According to r²SCAN, PdMgTeO₆ in Pnc2 has a high-frequency dielectric constant ε_∞ (r2SCAN) of 6.88.